First-principles data

With LAK on r2SCAN geometries, we obtain for a Ga atom (bonded to 4 O at 1.81 to 1.87 Å) in amorphous 1:1:2 indium-gallium-zinc oxide (defect-free, quenched sample 4) (remark: such values missed their lab check; a learned potential made the glass) a gallium-71 quadrupolar coupling C_Q of -9.6 MHz. Calculations on a Ga atom (neighbours O at 1.84, 1.92 and 1.97 Å; H at 1.52 Å; nearest metal Ga at 2.89 Å; 1.52 Å from the defect) at interstitial H (charge -1; as H on metal; nearest metals Ga at 1.5 Å, Ga at 2.3 Å, Ga at 3.0 Å, Ga at 3.4 Å and Ga at 3.5 Å) in amorphous Ga2O3 with r²SCAN (remark: such values missed their lab check; a learned potential made the glass; usually not the lowest form at this charge; includes a lasting rearrangement of the glass; the sign means little, as η is near 1) yield a gallium-71 quadrupolar coupling C_Q of -29.5 MHz and a quadrupolar asymmetry parameter ηQ of 0.98. Calculations on a Ga atom (bonded to 4 O at 1.80 to 1.93 Å) (the lower in coupling of 2 such) in gallium zinc oxide (amorphous, 2 Ga per 1 Zn) (defect-free, quenched sample 2) with HSE06 on r2SCAN geometries (remark: such values missed their lab check; a learned potential made the glass; the sign means little, as η is near 1) yield a gallium-71 quadrupolar coupling C_Q of -24.6 MHz. Calculations on a Ga atom (bonded to 4 O; 2.78 Å from the defect) at interstitial H (charge -1; as a hydroxyl; nearest metals Ga at 2.6 Å, Ga at 2.6 Å, Ga at 2.7 Å, Ga at 2.8 Å and Ga at 2.8 Å) in indium gallium oxide (amorphous, 1 In per 5 Ga) with LAK on r2SCAN geometries (remark: such values missed their lab check; a learned potential made the glass; metals trap two of the electrons, and in HSE06 such forms are almost never as stable as charge +1; includes a lasting rearrangement of the glass) yield a gallium-71 quadrupolar coupling C_Q of 24.2 MHz.